{"formula": "cubic Mg1 Ru2 W1", "sg": "Fm-3m", "xc": "r2SCAN", "calculated density [g cm⁻³]": 11.74, "ΔE vs. competing phases [meV/atom]": -95, "crystal binding energy relative to isolated atoms [eV atom⁻¹]": 5.74, "N(EF) [per eV per atom]": 0.10}
{"formula": "orthorhombic B4 Dy1 W1", "sg": "Pbam", "xc": "r2SCAN", "calculated density [g cm⁻³]": 10.21, "ΔE vs. competing phases [meV/atom]": -46}
{"formula": "orthorhombic Ca1 O7 W2", "sg": "Cmc21", "xc": "r2SCAN", "calculated density [g cm⁻³]": 6.53, "ΔE vs. competing phases [meV/atom]": 66, "crystal binding energy relative to isolated atoms [eV atom⁻¹]": 6.36}
{"formula": "orthorhombic Al1 Fe1 Sc1", "sg": "Amm2", "xc": "r2SCAN", "calculated density [g cm⁻³]": 4.36, "ΔE vs. competing phases [meV/atom]": 1, "crystal binding energy relative to isolated atoms [eV atom⁻¹]": 4.46, "N(EF) [per eV per atom]": 0.40}
{"formula": "rhombohedral K1 Pt2 S3", "sg": "R-3m", "xc": "r2SCAN", "calculated density [g cm⁻³]": 6.27, "ΔE vs. competing phases [meV/atom]": -49, "crystal binding energy relative to isolated atoms [eV atom⁻¹]": 4.32, "expt.": "K1 Pt2 S3 (phase not stated): density = 6.44 g/cm³ (288 K)"}
{"formula": "triclinic S6 Sn5", "sg": "P-1", "xc": "r2SCAN", "calculated density [g cm⁻³]": 4.35, "ΔE vs. competing phases [meV/atom]": 53, "crystal binding energy relative to isolated atoms [eV atom⁻¹]": 3.53}
{"formula": "cubic Bi1 Li2 Tl1", "sg": "Fm-3m", "xc": "r2SCAN", "calculated density [g cm⁻³]": 7.76, "ΔE vs. competing phases [meV/atom]": 11, "crystal binding energy relative to isolated atoms [eV atom⁻¹]": 2.30, "N(EF) [per eV per atom]": 0.00}
{"formula": "tetragonal Hg1 K2 S4 Sn1", "sg": "I-42m", "xc": "r2SCAN", "calculated density [g cm⁻³]": 4.20, "ΔE vs. competing phases [meV/atom]": 0, "crystal binding energy relative to isolated atoms [eV atom⁻¹]": 3.04}
{"formula": "anorpiment (arsenious sulfide)", "sg": "P-1", "xc": "r²SCAN+rVV10", "calculated density [g cm⁻³]": 3.31, "ΔE vs. competing phases [meV/atom]": 6, "crystal binding energy relative to isolated atoms [eV atom⁻¹]": 3.24, "expt.": "As2S3 (auripigment (orpiment), P21/c): density = 3.49 g/cm³; As2S3 (phase not stated): cohesive energy = 3.32 eV per atom (heats of formation)"}
{"formula": "monoclinic Mg2 Te3 Zn1", "sg": "Cc", "xc": "r²SCAN+rVV10", "calculated density [g cm⁻³]": 4.35, "ΔE vs. competing phases [meV/atom]": 14, "crystal binding energy relative to isolated atoms [eV atom⁻¹]": 2.99}
{"formula": "rhombohedral Cu1 Gd1 O2", "sg": "R-3m", "xc": "r²SCAN+U", "calculated density [g cm⁻³]": 6.54, "ΔE vs. competing phases [meV/atom]": 19}
{"formula": "TiV3O9", "sg": "C2/m", "xc": "r²SCAN+U", "calculated density [g cm⁻³]": 3.69, "ΔE vs. competing phases [meV/atom]": 46}
{"formula": "O'3-sodium nickel dioxide", "xc": "r²SCAN+U", "calculated density [g cm⁻³]": 4.80, "ΔE vs. competing phases [meV/atom]": -28, "expt.": "density = 4.72 g/cm³ (monoclinic low-temperature form)"}
{"formula": "Mn2Sb2O7", "sg": "C2/m", "xc": "r²SCAN+U", "calculated density [g cm⁻³]": 4.84, "ΔE vs. competing phases [meV/atom]": 133}
{"formula": "cervantite (antimony dioxide)", "xc": "r2SCAN", "calculated density [g cm⁻³]": 6.53, "ΔE vs. competing phases [meV/atom]": -83, "crystal binding energy relative to isolated atoms [eV atom⁻¹]": 4.24, "expt.": "density = 6.64 g/cm³ (orthorhombic, 298 K); SbO2 (phase not stated): cohesive energy = 4.1853 eV per atom (0 K)"}
{"formula": "hexagonal Al2 B1 Fe6", "sg": "P-62m", "xc": "r2SCAN", "calculated density [g cm⁻³]": 6.40, "ΔE vs. competing phases [meV/atom]": 64, "crystal binding energy relative to isolated atoms [eV atom⁻¹]": 4.76, "N(EF) [per eV per atom]": 0.60}
{"formula": "tetragonal Te2 Y1", "sg": "P4/nmm", "xc": "r²SCAN+rVV10", "calculated density [g cm⁻³]": 6.59, "ΔE vs. competing phases [meV/atom]": 40, "crystal binding energy relative to isolated atoms [eV atom⁻¹]": 4.49, "N(EF) [per eV per atom]": 0.16}
{"formula": "Ni3Co2Se8", "sg": "C2/m", "xc": "r2SCAN", "calculated density [g cm⁻³]": 6.68, "ΔE vs. competing phases [meV/atom]": 27, "crystal binding energy relative to isolated atoms [eV atom⁻¹]": 3.68, "N(EF) [per eV per atom]": 0.44}
{"formula": "rhombohedral ordered Sr0.5Ca0.5Te", "sg": "R-3m", "xc": "r2SCAN", "calculated density [g cm⁻³]": 4.54, "crystal binding energy relative to isolated atoms [eV atom⁻¹]": 4.08}
{"formula": "Hf2TiN", "sg": "Immm", "xc": "r2SCAN", "calculated density [g cm⁻³]": 10.72, "ΔE vs. competing phases [meV/atom]": 60, "crystal binding energy relative to isolated atoms [eV atom⁻¹]": 6.57, "N(EF) [per eV per atom]": 0.45}
{"formula": "Cd4BeTe5", "sg": "I-4", "xc": "r²SCAN+rVV10", "calculated density [g cm⁻³]": 5.75, "ΔE vs. competing phases [meV/atom]": 11, "crystal binding energy relative to isolated atoms [eV atom⁻¹]": 2.67}
{"formula": "tetragonal MgB2O4 (magnesium metaborate)", "sg": "I-4", "xc": "r2SCAN", "calculated density [g cm⁻³]": 3.15, "ΔE vs. competing phases [meV/atom]": 50, "crystal binding energy relative to isolated atoms [eV atom⁻¹]": 6.35}
{"formula": "rhombohedral Sb1 Sc1 Te3", "sg": "R3m", "xc": "r²SCAN+rVV10", "calculated density [g cm⁻³]": 5.86, "ΔE vs. competing phases [meV/atom]": 15, "crystal binding energy relative to isolated atoms [eV atom⁻¹]": 3.67}
{"formula": "antiperovskite Ca3TlN", "xc": "r2SCAN", "calculated density [g cm⁻³]": 4.73, "ΔE vs. competing phases [meV/atom]": 27, "crystal binding energy relative to isolated atoms [eV atom⁻¹]": 3.39, "N(EF) [per eV per atom]": 0.55}